{"compound": "(001)-oriented anatase TiO2 after surface hydroxylation (4.7 × 10¹⁴ terminal OH groups/cm²)", "system": "Ti atom (in C8H25N4Ti; bonded to 4 N, and to O of the surface) of reacted Ti(NMe2)4 (turned into C8H25N4Ti (with H from the slab, on O)), areal coverage of 0.78 per square nanometer", "method": "r²SCAN+rVV10", "remark": "the real surface's full reconstruction is left out; other products may be lower", "shortest bond length Ti-N [Å]": 1.86, "longest bond length Ti-N [Å]": 2.21, "bond length Ti-O (to the surface) [Å]": 2.14, "height above the adsorbate-free surface's top heavy atom [Å]": 2.1}
{"compound": "pristine TiN (100) facet", "system": "surface Ti atom (bonded to 5 N, and to C of the adsorbate; level with the adsorbate-free surface's top heavy atom; one of 2 alike) beside reacted NiCp2 (split into C5H5Ni (on N) and C5H5 (on Ti)), areal coverage of 0.86 per square nanometer", "method": "r²SCAN+rVV10", "remark": "other products may be lower", "shortest bond length Ti-N [Å]": 2.09, "longest bond length Ti-N [Å]": 2.13, "bond length Ti-C (to the adsorbate) [Å]": 2.59}